Relaxed structures from a DFT study of Mn substituting for Ru at the coincidence interface of RuAl(110) with Ta-terminated WC-type TaN(0001)

They can include metastable forms and reference structures, such as a clean host or a free molecule. Learned potentials proposed many of the starting structures, and made any amorphous part.

A periodic cell (Al72MnN60Ru71Ta80, net moment 3.4 μB), relaxed in r2SCAN with the first 64 atoms held:
284
Lattice="5.9655 8.4365 0 -11.931 8.4365 0 0.6049 -0.4314 24.0188" pbc="T T T"
Ru -0.198 3.877 0.05
Ru 2.674 3.873 0.046
Ru -9.371 7.977 0.029
Ru 2.785 8.096 0.05
Ru 5.657 8.091 0.046
Ru -6.388 12.195 0.029
Ru -3.021 3.96 0.136
Ru -6.536 7.944 0.085
Ru -0.039 8.178 0.136
Ru -3.553 12.163 0.085
Al -7.869 5.762 0.229
Al -4.887 9.981 0.229
Al 1.196 1.733 0.281
Al -4.742 5.963 0.293
Al 4.179 5.951 0.281
Al -1.648 6.105 0.28
Al -1.759 10.181 0.293
Al 1.334 10.323 0.28
Al -1.744 1.773 0.514
Al 1.239 5.992 0.514
Al -7.832 10.123 0.498
Al -4.849 14.341 0.498
N -7.121 5.087 20.329
N -4.138 9.305 20.329
N 0.288 2.91 20.411
N 2.993 4.179 20.408
N -2.124 4.574 20.388
N 0.577 5.854 20.417
N -4.454 6.329 20.361
N -9.497 6.762 20.38
N 3.271 7.128 20.411
N -1.829 7.568 20.38
N -6.803 8.029 20.374
N 5.976 8.397 20.408
N 0.858 8.792 20.388
N -9.223 9.69 20.395
N 3.56 10.072 20.417
N -1.472 10.547 20.361
N -6.514 10.981 20.38
N 1.154 11.786 20.38
N -3.82 12.247 20.374
N -6.24 13.908 20.395
Ta -5.48 4.962 21.841
Ta -7.744 6.663 21.811
Ta -5.074 7.925 21.828
Ta -2.498 9.18 21.841
Ta -4.761 10.881 21.811
Ta -2.091 12.143 21.828
Ta -0.699 1.495 21.908
Ta 2.005 2.802 21.868
Ta -3.192 3.158 21.86
Ta -0.463 4.375 21.855
Ta 2.284 5.713 21.908
Ta -2.798 6.119 21.855
Ta 4.987 7.02 21.868
Ta -0.21 7.376 21.86
Ta -10.173 8.265 21.854
Ta 2.52 8.593 21.855
Ta -7.499 9.578 21.879
Ta 0.185 10.337 21.855
Ta -7.19 12.484 21.854
Ta -4.517 13.796 21.879
Ru -2.602 7.623 24.012
Ru 0.381 11.841 24.012
Al -4.752 3.884 2.274
Ru -6.285 5.939 2.282
Ru -3.244 5.976 2.321
Al -10.756 8.021 2.334
Al -4.773 8.026 2.269
Al -1.759 8.102 2.29
Ru -6.262 10.119 2.335
Ru -3.3 10.156 2.282
Ru -0.263 10.19 2.32
Al -7.761 12.24 2.318
Al -1.793 12.243 2.267
Ru -3.282 14.337 2.336
Ru -0.245 1.739 2.411
Al -1.717 3.865 2.384
Al 1.206 3.882 2.35
Ru -0.29 5.994 2.385
Ru 2.738 5.96 2.411
Al -7.821 8.034 2.361
Al 1.262 8.083 2.392
Al 4.19 8.101 2.36
Ru -9.309 10.167 2.391
Ru 2.693 10.211 2.385
Al -4.836 12.253 2.362
Ru -6.325 14.389 2.391
Ru 2.714 3.85 4.427
Ru -3.293 3.858 4.419
Al -7.755 5.94 4.448
Al -4.773 5.953 4.433
Ru -6.255 8.044 4.406
Ru -9.267 8.052 4.438
Ru -3.27 8.058 4.413
Al -4.768 10.155 4.448
Al -1.785 10.165 4.433
Ru -6.279 12.269 4.438
Ru -3.272 12.262 4.41
Ru -0.296 12.279 4.409
Al -1.776 1.754 4.524
Al 1.187 1.751 4.545
Ru -0.289 3.865 4.473
Al -1.781 5.962 4.513
Al 1.203 5.968 4.52
Al 4.177 5.972 4.542
Ru -0.292 8.068 4.455
Ru 2.692 8.084 4.482
Ru 5.675 8.075 4.464
Al -7.75 10.152 4.461
Al 1.191 10.18 4.501
Al -4.773 14.376 4.464
Al -4.772 3.836 6.543
Al -1.86 3.856 6.514
Al 1.271 3.856 6.476
Al -4.778 8.05 6.524
Al -7.753 8.053 6.486
Al -4.771 12.273 6.493
Al -1.79 12.266 6.531
Ru -6.274 5.935 6.551
Ru -3.294 5.951 6.586
Ru 2.687 5.98 6.623
Al -1.778 8.036 6.557
Al -10.73 8.09 6.559
Al 1.178 8.062 6.605
Al 4.187 8.096 6.569
Ru -9.213 10.182 6.58
Ru -6.261 10.166 6.565
Ru -3.285 10.152 6.551
Ru -0.308 10.161 6.588
Ru 2.678 10.182 6.622
Al -7.752 12.301 6.556
Ru -6.236 14.408 6.586
Ru -3.281 14.382 6.564
Ru -0.294 1.831 6.688
Ru -0.288 5.886 6.699
Al -4.841 5.935 8.639
Ru -9.18 8.035 8.641
Ru -6.327 8.057 8.622
Al -1.855 10.154 8.644
Ru -6.224 12.284 8.631
Ru -3.34 12.272 8.628
Al 1.325 1.675 8.668
Ru -3.241 3.853 8.733
Mn -0.248 3.872 8.662
Ru 2.601 3.884 8.688
Al -7.756 5.9 8.673
Al -1.855 5.993 8.75
Al 4.239 5.978 8.661
Ru -3.301 8.043 8.669
Ru -0.326 8.063 8.749
Ru 2.716 8.101 8.729
Ru 5.676 8.107 8.675
Al -4.793 10.145 8.673
Al -7.741 10.208 8.688
Al 1.187 10.15 8.747
Ru -0.288 12.233 8.676
Al -4.755 14.421 8.692
Al -1.823 1.733 8.758
Al 1.259 6.068 8.778
Al -4.861 8.037 10.513
Al -10.704 8.12 10.543
Al -1.863 12.243 10.515
Al -7.723 12.33 10.521
Al -7.74 8.063 10.75
Al 1.209 8.109 10.743
Al -4.767 12.287 10.741
Ru -0.087 1.959 10.848
Al -4.866 3.665 10.78
Al -1.831 3.9 10.801
Al -1.911 7.894 10.783
Al 4.33 8.233 10.775
Al 1.393 4.037 10.861
Ru -3.564 5.874 10.917
Ru 2.94 6.102 10.92
Ru -0.574 10.074 10.928
Ru -6.383 5.865 10.994
Ru -0.235 5.948 11.003
Ru -3.408 10.095 10.992
Ru -9.16 10.199 10.99
Ru -6.28 10.213 10.98
Ru 2.765 10.173 11.038
Ru -6.168 14.428 10.986
Ru -3.288 14.424 10.986
Ta -5.107 7.895 13.149
Ta -0.788 1.465 13.191
Ta 1.925 2.682 13.222
Ta -3.093 3.258 13.224
Ta -0.414 4.422 13.207
Ta -5.359 4.969 13.223
Ta 2.188 5.686 13.221
Ta -2.68 6.217 13.204
Ta -7.785 6.587 13.183
Ta 4.908 6.911 13.212
Ta -0.108 7.471 13.204
Ta -10.243 8.243 13.16
Ta 2.574 8.642 13.203
Ta -2.371 9.188 13.222
Ta -7.542 9.56 13.181
Ta 0.3 10.44 13.206
Ta -4.805 10.806 13.18
Ta -2.124 12.113 13.151
Ta -7.267 12.468 13.15
Ta -4.562 13.779 13.178
N -7.107 5.078 14.649
N -6.832 8.013 14.639
N -4.124 9.298 14.646
N -6.55 10.938 14.639
N -3.85 12.23 14.638
N -6.272 13.883 14.649
N -3.566 15.155 14.641
N 0.261 2.88 14.678
N -4.736 3.387 14.713
N 2.964 4.166 14.656
N -2.067 4.624 14.692
N 0.558 5.866 14.684
N -4.413 6.338 14.653
N 3.245 7.099 14.681
N -1.751 7.605 14.706
N 5.947 8.384 14.653
N 0.914 8.843 14.687
N -9.253 9.662 14.654
N 3.547 10.085 14.676
N -1.431 10.556 14.655
Ta -0.705 1.499 16.094
Ta 1.981 2.773 16.091
Ta -3.069 3.213 16.103
Ta -0.398 4.459 16.101
Ta -5.442 4.924 16.087
Ta 2.277 5.718 16.101
Ta -2.76 6.181 16.092
Ta -7.835 6.607 16.066
Ta 4.964 6.992 16.089
Ta -0.087 7.432 16.099
Ta -5.142 7.88 16.055
Ta -10.242 8.263 16.066
Ta 2.585 8.678 16.098
Ta -2.459 9.142 16.085
Ta -7.546 9.544 16.072
Ta 0.222 10.399 16.093
Ta -4.852 10.826 16.064
Ta -2.16 12.098 16.056
Ta -7.259 12.482 16.064
Ta -4.564 13.762 16.07
N 0.294 2.909 17.541
N 2.986 4.184 17.534
N -2.083 4.611 17.538
N -7.14 5.06 17.504
N 0.597 5.866 17.543
N -4.456 6.328 17.515
N 3.277 7.128 17.541
N -1.778 7.577 17.53
N -6.837 8.016 17.506
N 5.968 8.403 17.533
N 0.9 8.829 17.536
N -4.157 9.278 17.503
N -9.236 9.675 17.523
N 3.581 10.084 17.542
N -1.473 10.546 17.515
N -6.551 10.955 17.511
N 1.204 11.795 17.532
N -3.855 12.234 17.506
N -6.254 13.893 17.522
N -3.569 15.173 17.512
Ta -7.831 6.615 18.94
Ta -5.144 7.88 18.942
Ta -4.848 10.834 18.94
Ta -2.162 12.098 18.942
Ta -0.701 1.505 18.996
Ta 1.992 2.781 18.977
Ta -3.088 3.193 18.977
Ta -0.405 4.459 18.983
Ta -5.451 4.918 18.954
Ta 2.282 5.723 18.997
Ta -2.779 6.162 18.966
Ta 4.975 6.999 18.976
Ta -0.105 7.412 18.977
Ta -10.228 8.282 18.965
Ta 2.578 8.677 18.982
Ta -2.468 9.137 18.953
Ta -7.534 9.561 18.969
Ta 0.203 10.38 18.966
Ta -7.245 12.501 18.965
Ta -4.551 13.779 18.968

A periodic cell (Al72MnN60Ru71Ta80, net moment 3.4 μB), relaxed in r2SCAN with the first 64 atoms held:
284
Lattice="5.9655 8.4365 0 -11.931 8.4365 0 0.6049 -0.4314 24.0188" pbc="T T T"
Ru -0.198 3.877 0.05
Ru 2.674 3.873 0.046
Ru -9.371 7.977 0.029
Ru 2.785 8.096 0.05
Ru 5.657 8.091 0.046
Ru -6.388 12.195 0.029
Ru -3.021 3.96 0.136
Ru -6.536 7.944 0.085
Ru -0.039 8.178 0.136
Ru -3.553 12.163 0.085
Al -7.869 5.762 0.229
Al -4.887 9.981 0.229
Al 1.196 1.733 0.281
Al -4.742 5.963 0.293
Al 4.179 5.951 0.281
Al -1.648 6.105 0.28
Al -1.759 10.181 0.293
Al 1.334 10.323 0.28
Al -1.744 1.773 0.514
Al 1.239 5.992 0.514
Al -7.832 10.123 0.498
Al -4.849 14.341 0.498
N -7.121 5.087 20.329
N -4.138 9.305 20.329
N 0.288 2.91 20.411
N 2.993 4.179 20.408
N -2.124 4.574 20.388
N 0.577 5.854 20.417
N -4.454 6.329 20.361
N -9.497 6.762 20.38
N 3.271 7.128 20.411
N -1.829 7.568 20.38
N -6.803 8.029 20.374
N 5.976 8.397 20.408
N 0.858 8.792 20.388
N -9.223 9.69 20.395
N 3.56 10.072 20.417
N -1.472 10.547 20.361
N -6.514 10.981 20.38
N 1.154 11.786 20.38
N -3.82 12.247 20.374
N -6.24 13.908 20.395
Ta -5.48 4.962 21.841
Ta -7.744 6.663 21.811
Ta -5.074 7.925 21.828
Ta -2.498 9.18 21.841
Ta -4.761 10.881 21.811
Ta -2.091 12.143 21.828
Ta -0.699 1.495 21.908
Ta 2.005 2.802 21.868
Ta -3.192 3.158 21.86
Ta -0.463 4.375 21.855
Ta 2.284 5.713 21.908
Ta -2.798 6.119 21.855
Ta 4.987 7.02 21.868
Ta -0.21 7.376 21.86
Ta -10.173 8.265 21.854
Ta 2.52 8.593 21.855
Ta -7.499 9.578 21.879
Ta 0.185 10.337 21.855
Ta -7.19 12.484 21.854
Ta -4.517 13.796 21.879
Ru -2.602 7.623 24.012
Ru 0.381 11.841 24.012
Al -4.733 3.881 2.282
Al 1.224 3.879 2.341
Ru -6.282 5.931 2.282
Ru -3.241 5.976 2.321
Al -10.757 8.016 2.334
Al -4.777 8.021 2.267
Al -1.753 8.099 2.291
Ru -6.262 10.118 2.335
Ru -3.3 10.145 2.283
Ru -0.259 10.192 2.319
Al -7.772 12.236 2.333
Al -1.808 12.238 2.25
Ru -3.281 14.336 2.335
Ru -0.243 1.737 2.411
Al -1.72 3.862 2.383
Ru -0.287 5.988 2.385
Ru 2.741 5.961 2.41
Al -7.812 8.029 2.362
Al 1.263 8.08 2.394
Al 4.195 8.097 2.357
Ru -9.306 10.16 2.39
Ru 2.695 10.203 2.385
Al -4.831 12.246 2.362
Ru -6.324 14.378 2.391
Ru -3.265 3.85 4.44
Ru -0.261 3.857 4.449
Al -7.752 5.935 4.448
Al -4.764 5.935 4.44
Ru -9.26 8.043 4.432
Ru -6.246 8.035 4.413
Ru -3.273 8.044 4.412
Al -4.764 10.147 4.449
Al -1.788 10.151 4.436
Ru -6.277 12.261 4.436
Ru -3.269 12.254 4.412
Ru -0.312 12.268 4.375
Al -1.778 1.749 4.522
Al 1.198 1.732 4.538
Ru 2.699 3.839 4.459
Al -1.781 5.957 4.514
Al 1.216 5.969 4.512
Al 4.174 5.959 4.539
Ru -0.285 8.068 4.454
Ru 2.7 8.085 4.485
Ru 5.674 8.059 4.461
Al -7.747 10.145 4.462
Al 1.203 10.18 4.509
Al -4.767 14.367 4.463
Al -4.838 3.83 6.445
Al -1.716 3.853 6.51
Al -7.749 8.043 6.486
Al -4.759 8.024 6.532
Al -1.791 8.028 6.549
Al -4.766 12.261 6.494
Al -1.776 12.252 6.527
Ru -0.289 1.741 6.617
Al 1.202 3.848 6.565
Ru -6.272 5.929 6.55
Ru -0.272 5.961 6.624
Ru 2.69 5.966 6.622
Al -10.716 8.065 6.55
Al 1.209 8.081 6.605
Al 4.176 8.084 6.576
Ru -6.252 10.148 6.564
Ru -3.284 10.141 6.556
Ru -0.304 10.148 6.592
Ru -9.212 10.174 6.58
Al -7.737 12.285 6.558
Ru -6.235 14.393 6.58
Ru -3.273 14.365 6.565
Ru -3.285 5.865 6.655
Ru 2.694 10.255 6.697
Ru -9.179 8.046 8.629
Ru -6.324 8.069 8.632
Al -1.845 10.134 8.645
Ru -6.199 12.268 8.635
Ru -3.313 12.256 8.626
Al 1.267 1.738 8.656
Mn -3.32 3.829 8.661
Ru -0.334 3.853 8.718
Ru 2.685 3.869 8.675
Al -7.751 5.901 8.672
Al -4.891 5.999 8.651
Al -1.743 5.96 8.749
Al 4.249 5.956 8.662
Ru -3.276 8.001 8.674
Ru -0.319 8.041 8.745
Ru 2.72 8.077 8.733
Ru 5.697 8.062 8.669
Al -4.771 10.122 8.678
Al -7.735 10.207 8.688
Ru -0.197 12.225 8.684
Al -4.734 14.399 8.687
Al -1.711 1.698 8.764
Al 1.215 5.978 8.762
Al 1.143 10.064 8.769
Al -4.828 7.997 10.523
Al -10.673 8.077 10.529
Al -1.834 12.227 10.505
Al -7.706 12.307 10.532
Al 1.218 8.049 10.748
Al -7.738 8.057 10.75
Al -4.745 12.269 10.741
Al -1.72 3.828 10.796
Al 1.311 3.98 10.758
Al -1.909 7.861 10.793
Al 4.318 8.189 10.763
Ru -0.039 1.821 10.902
Al -4.929 3.625 10.866
Ru -3.498 5.759 10.864
Ru 2.941 6.054 10.911
Ru -0.566 10.041 10.931
Ru -6.362 5.87 10.984
Ru -0.243 5.932 11.038
Ru -3.395 10.072 10.987
Ru -9.148 10.194 10.993
Ru -6.264 10.196 10.984
Ru 2.755 10.162 11.006
Ru -6.156 14.405 10.993
Ru -3.27 14.401 10.977
Ta -2.125 12.113 13.148
Ta -0.801 1.476 13.208
Ta 1.926 2.698 13.21
Ta -3.102 3.27 13.212
Ta -0.408 4.434 13.22
Ta -5.358 4.979 13.234
Ta 2.181 5.693 13.21
Ta -2.694 6.222 13.195
Ta -7.785 6.587 13.184
Ta 4.907 6.915 13.209
Ta -0.115 7.484 13.213
Ta -5.119 7.897 13.155
Ta -10.245 8.257 13.152
Ta 2.57 8.654 13.2
Ta -2.378 9.185 13.222
Ta -7.544 9.564 13.178
Ta 0.295 10.44 13.218
Ta -4.803 10.807 13.182
Ta -7.262 12.475 13.153
Ta -4.557 13.779 13.175
N -6.836 8.016 14.641
N 5.945 8.392 14.65
N -4.127 9.301 14.649
N -9.257 9.671 14.648
N -6.55 10.942 14.639
N -3.851 12.233 14.638
N -6.273 13.888 14.646
N -3.568 15.16 14.638
N 0.26 2.884 14.681
N -4.738 3.392 14.712
N 2.963 4.174 14.652
N -2.072 4.634 14.689
N -7.111 5.08 14.651
N 0.554 5.873 14.686
N -4.418 6.344 14.661
N 3.242 7.106 14.676
N -1.756 7.606 14.707
N 0.912 8.847 14.691
N 3.538 10.092 14.681
N -1.434 10.558 14.658
Ta -0.707 1.504 16.098
Ta 1.98 2.778 16.088
Ta -3.072 3.218 16.102
Ta -0.401 4.463 16.103
Ta -5.445 4.928 16.09
Ta 2.276 5.723 16.099
Ta -2.763 6.185 16.092
Ta -7.838 6.611 16.066
Ta 4.962 6.996 16.086
Ta -0.089 7.435 16.102
Ta -5.145 7.883 16.058
Ta -10.244 8.267 16.063
Ta 2.582 8.681 16.099
Ta -2.462 9.145 16.087
Ta -7.548 9.548 16.07
Ta 0.22 10.402 16.096
Ta -4.854 10.829 16.065
Ta -2.162 12.1 16.056
Ta -7.261 12.486 16.063
Ta -4.565 13.766 16.069
N 0.293 2.911 17.542
N 2.985 4.187 17.533
N -2.085 4.614 17.538
N -7.143 5.062 17.505
N 0.596 5.869 17.543
N -4.457 6.331 17.516
N -9.536 6.739 17.511
N 3.276 7.13 17.54
N -1.781 7.579 17.531
N -6.839 8.019 17.506
N 5.967 8.405 17.532
N 0.899 8.832 17.538
N -4.159 9.281 17.505
N -9.238 9.678 17.521
N 3.579 10.087 17.542
N -1.475 10.548 17.516
N -6.553 10.958 17.511
N 1.203 11.798 17.532
N -3.856 12.237 17.506
N -6.255 13.897 17.521
Ta -7.832 6.617 18.94
Ta -5.145 7.882 18.943
Ta -4.849 10.835 18.94
Ta -2.163 12.1 18.943
Ta -0.701 1.506 18.996
Ta 1.991 2.782 18.976
Ta -3.089 3.195 18.978
Ta -0.406 4.46 18.983
Ta -5.451 4.92 18.955
Ta 2.281 5.725 18.996
Ta -2.78 6.163 18.966
Ta 4.974 7 18.975
Ta -0.106 7.413 18.977
Ta -10.229 8.284 18.964
Ta 2.577 8.678 18.982
Ta -2.469 9.138 18.954
Ta -7.535 9.563 18.968
Ta 0.203 10.381 18.967
Ta -7.246 12.502 18.964
Ta -4.552 13.781 18.968

A periodic cell (Al72MnN60Ru71Ta80, net moment 3.3 μB), relaxed in r2SCAN with the first 64 atoms held:
284
Lattice="5.9655 8.4365 0 -11.931 8.4365 0 0.6049 -0.4314 24.0188" pbc="T T T"
Ru -0.198 3.877 0.05
Ru 2.674 3.873 0.046
Ru -9.371 7.977 0.029
Ru 2.785 8.096 0.05
Ru 5.657 8.091 0.046
Ru -6.388 12.195 0.029
Ru -3.021 3.96 0.136
Ru -6.536 7.944 0.085
Ru -0.039 8.178 0.136
Ru -3.553 12.163 0.085
Al -7.869 5.762 0.229
Al -4.887 9.981 0.229
Al 1.196 1.733 0.281
Al -4.742 5.963 0.293
Al 4.179 5.951 0.281
Al -1.648 6.105 0.28
Al -1.759 10.181 0.293
Al 1.334 10.323 0.28
Al -1.744 1.773 0.514
Al 1.239 5.992 0.514
Al -7.832 10.123 0.498
Al -4.849 14.341 0.498
N -7.121 5.087 20.329
N -4.138 9.305 20.329
N 0.288 2.91 20.411
N 2.993 4.179 20.408
N -2.124 4.574 20.388
N 0.577 5.854 20.417
N -4.454 6.329 20.361
N -9.497 6.762 20.38
N 3.271 7.128 20.411
N -1.829 7.568 20.38
N -6.803 8.029 20.374
N 5.976 8.397 20.408
N 0.858 8.792 20.388
N -9.223 9.69 20.395
N 3.56 10.072 20.417
N -1.472 10.547 20.361
N -6.514 10.981 20.38
N 1.154 11.786 20.38
N -3.82 12.247 20.374
N -6.24 13.908 20.395
Ta -5.48 4.962 21.841
Ta -7.744 6.663 21.811
Ta -5.074 7.925 21.828
Ta -2.498 9.18 21.841
Ta -4.761 10.881 21.811
Ta -2.091 12.143 21.828
Ta -0.699 1.495 21.908
Ta 2.005 2.802 21.868
Ta -3.192 3.158 21.86
Ta -0.463 4.375 21.855
Ta 2.284 5.713 21.908
Ta -2.798 6.119 21.855
Ta 4.987 7.02 21.868
Ta -0.21 7.376 21.86
Ta -10.173 8.265 21.854
Ta 2.52 8.593 21.855
Ta -7.499 9.578 21.879
Ta 0.185 10.337 21.855
Ta -7.19 12.484 21.854
Ta -4.517 13.796 21.879
Ru -2.602 7.623 24.012
Ru 0.381 11.841 24.012
Al -4.762 8.025 2.249
Al -4.744 3.881 2.289
Ru -6.282 5.934 2.281
Ru -3.242 5.97 2.319
Al -10.753 8.017 2.327
Al -1.761 8.101 2.289
Al 4.179 8.095 2.34
Ru -6.263 10.117 2.335
Ru -3.299 10.157 2.283
Ru -0.261 10.19 2.32
Al -7.773 12.236 2.337
Al -1.793 12.243 2.271
Ru -3.282 14.333 2.337
Ru -0.245 1.739 2.412
Al -1.718 3.862 2.389
Al 1.209 3.88 2.359
Ru -0.29 5.991 2.385
Ru 2.735 5.952 2.411
Al -7.824 8.031 2.353
Al 1.262 8.079 2.389
Ru -9.311 10.167 2.39
Ru 2.691 10.209 2.384
Al -4.837 12.25 2.364
Ru -6.326 14.383 2.391
Ru -3.272 3.853 4.446
Al -4.768 5.938 4.434
Ru -9.264 8.047 4.427
Ru -6.23 8.038 4.372
Ru -3.273 8.053 4.412
Ru 5.65 8.062 4.427
Al -1.79 10.165 4.434
Ru -6.279 12.265 4.439
Ru -3.272 12.265 4.417
Ru -0.295 12.271 4.413
Al 1.193 1.738 4.548
Al -1.783 1.75 4.511
Ru 2.688 3.835 4.466
Ru -0.289 3.859 4.481
Al -7.753 5.937 4.452
Al -1.785 5.961 4.503
Al 1.206 5.961 4.512
Al 4.167 5.951 4.539
Ru -0.29 8.071 4.451
Ru 2.688 8.078 4.48
Al -7.755 10.151 4.467
Al -4.764 10.159 4.45
Al 1.196 10.182 4.503
Al -4.771 14.373 4.473
Al -7.68 8.045 6.389
Al -4.767 3.826 6.545
Al -4.787 8.043 6.526
Al -10.795 8.067 6.467
Al -4.763 12.281 6.497
Al -1.8 12.269 6.532
Ru -0.31 1.752 6.618
Al 1.205 3.838 6.571
Al -1.799 3.854 6.598
Ru -6.267 5.924 6.554
Ru -3.29 5.943 6.587
Ru -0.289 5.956 6.624
Ru 2.677 5.965 6.621
Al -1.789 8.043 6.551
Al 1.189 8.07 6.605
Al 4.18 8.069 6.565
Ru -9.22 10.096 6.649
Ru -3.286 10.147 6.555
Ru -6.257 10.161 6.564
Ru -0.309 10.158 6.588
Ru 2.69 10.176 6.624
Al -7.753 12.276 6.556
Ru -6.248 14.391 6.584
Ru -3.274 14.448 6.628
Mn -9.164 8.056 8.539
Al -4.853 5.918 8.645
Ru -6.435 8.046 8.635
Al -1.865 10.128 8.649
Ru -6.211 12.281 8.64
Ru -3.336 12.258 8.633
Al 1.21 1.817 8.674
Ru -3.309 3.834 8.742
Ru -0.284 3.893 8.722
Ru 2.691 3.88 8.677
Al -7.723 5.827 8.684
Al -1.815 5.929 8.744
Al 4.245 5.977 8.666
Ru -3.308 8.006 8.668
Ru -0.328 8.049 8.744
Ru 2.726 8.088 8.725
Ru 5.74 8.095 8.661
Al -4.795 10.121 8.672
Al 1.193 10.124 8.747
Al -7.695 10.268 8.702
Ru -0.29 12.198 8.672
Al -4.782 14.369 8.698
Al -1.763 1.775 8.761
Al 1.218 5.999 8.763
Al -4.875 8.013 10.497
Al -1.86 12.213 10.519
Al -7.718 12.323 10.545
Al -10.71 8.103 10.557
Al -1.778 3.867 10.745
Al 1.215 8.076 10.74
Al -4.753 12.277 10.749
Al -4.883 3.644 10.791
Al 1.318 4.002 10.765
Al -1.92 7.871 10.784
Al -7.715 8.059 10.818
Al 4.321 8.207 10.753
Ru -0.05 1.861 10.916
Ru -3.568 5.847 10.925
Ru 2.937 6.074 10.914
Ru -0.572 10.047 10.932
Ru -6.394 5.848 10.991
Ru -0.239 5.951 11.042
Ru -3.41 10.072 10.984
Ru -9.158 10.174 10.96
Ru -6.275 10.208 10.984
Ru 2.76 10.156 11.042
Ru -6.158 14.415 10.988
Ru -3.287 14.445 10.951
Ta -5.118 7.897 13.144
Ta -0.803 1.468 13.213
Ta 1.933 2.691 13.198
Ta -3.09 3.263 13.212
Ta -0.411 4.42 13.204
Ta -5.356 4.968 13.222
Ta 2.182 5.683 13.212
Ta -2.686 6.223 13.203
Ta -7.786 6.581 13.195
Ta 4.906 6.913 13.208
Ta -0.108 7.479 13.21
Ta -10.239 8.254 13.157
Ta 2.573 8.641 13.204
Ta -2.376 9.189 13.22
Ta -7.539 9.568 13.19
Ta 0.299 10.44 13.209
Ta -4.801 10.809 13.184
Ta -2.128 12.11 13.153
Ta -7.256 12.479 13.161
Ta -4.551 13.781 13.176
N -6.834 8.014 14.64
N -4.126 9.297 14.647
N -9.253 9.669 14.649
N -6.547 10.942 14.642
N -3.85 12.232 14.641
N -6.268 13.888 14.649
N -3.564 15.158 14.643
N 0.266 2.881 14.676
N -4.734 3.389 14.71
N 2.966 4.171 14.654
N -2.066 4.628 14.69
N -7.107 5.076 14.651
N 0.558 5.869 14.683
N -4.415 6.341 14.653
N 3.245 7.1 14.68
N -1.752 7.607 14.707
N 5.95 8.388 14.652
N 0.915 8.846 14.691
N 3.54 10.087 14.684
N -1.431 10.557 14.656
Ta -0.704 1.502 16.098
Ta 1.982 2.776 16.085
Ta -3.07 3.216 16.102
Ta -0.398 4.461 16.099
Ta -5.442 4.925 16.087
Ta 2.278 5.72 16.099
Ta -2.76 6.182 16.092
Ta -7.835 6.609 16.069
Ta 4.965 6.994 16.088
Ta -0.088 7.433 16.101
Ta -5.143 7.881 16.055
Ta -10.241 8.266 16.065
Ta 2.584 8.679 16.1
Ta -2.46 9.143 16.086
Ta -7.546 9.546 16.073
Ta 0.223 10.4 16.094
Ta -4.852 10.827 16.066
Ta -2.16 12.098 16.057
Ta -7.259 12.485 16.066
Ta -4.563 13.764 16.07
N 0.295 2.91 17.54
N 2.986 4.185 17.533
N -2.083 4.613 17.537
N -7.14 5.061 17.505
N 0.597 5.867 17.543
N -4.456 6.329 17.514
N -9.534 6.738 17.512
N 3.278 7.129 17.541
N -1.779 7.578 17.53
N -6.837 8.018 17.507
N 5.969 8.404 17.533
N 0.9 8.83 17.537
N -4.158 9.279 17.504
N -9.236 9.677 17.522
N 3.581 10.085 17.543
N -1.473 10.547 17.515
N -6.551 10.956 17.512
N 1.204 11.797 17.532
N -3.855 12.236 17.507
N -6.253 13.896 17.522
Ta -7.831 6.616 18.941
Ta -5.144 7.881 18.942
Ta -4.848 10.834 18.94
Ta -2.161 12.099 18.943
Ta -0.701 1.506 18.996
Ta 1.992 2.782 18.976
Ta -3.088 3.194 18.977
Ta -0.405 4.459 18.982
Ta -5.45 4.919 18.954
Ta 2.282 5.724 18.996
Ta -2.779 6.162 18.966
Ta 4.975 7 18.976
Ta -0.105 7.412 18.977
Ta -10.228 8.283 18.965
Ta 2.578 8.678 18.982
Ta -2.468 9.137 18.953
Ta -7.534 9.562 18.969
Ta 0.203 10.38 18.966
Ta -7.245 12.502 18.965
Ta -4.551 13.78 18.968
